1. O vacancy near the interface of an amorphous SiO2 layer on a MoS2 monolayer, 7.3 Å into the amorphous SiO2 from interface 2, at a site bonded to 2 Si: HISS (remark: one site in one model; not converged with the cell's size; the same calculation in HSE06 missed its lab check) transition level above valence band of monolayer MoS2 (+2/0) 0.24 eV
2. N-decorated V_O near the interface between amorphous HfO2 and monolayer MoS2, 1.1 Å into the amorphous HfO2 from interface 1: HISS (remark: one site in one model; a metastable level in HSE06; the same calculation in HSE06 missed its lab check) transition level above valence band of monolayer MoS2 (+2/+1) 0.51 eV
3. an S vacancy with added F near the interface of h-BN on monolayer MoS2, 1.5 Å into the monolayer MoS2 from interface 1: TASK (remark: one site in one model; includes a wider rearrangement of the stack; the same calculation in HSE06 missed its lab check) transition level above valence band of monolayer MoS2 (+1/0) 1.09 eV
4. interstitial oxygen near the interface between amorphous Al2O3 and monolayer MoS2, 5.5 Å into the amorphous Al2O3 from interface 1, bonded to 2 Al + 1 O at charge +1, bonded to 3 Al at charge -2: HISS (remark: one site in one model; a metastable level in HSE06; its depth differs with its charge; the same calculation in HSE06 missed its lab check) transition level above valence band of monolayer MoS2 (0/-1) 1.30 eV